First-principles data

When SrSnO3 (Pnma) is measured, the band gap is 4.0 eV (approximate value). At the GW (G0W0 from LDA) level, cubic perovskite SrSnO₃ shows a computed band gap of 2.60 eV.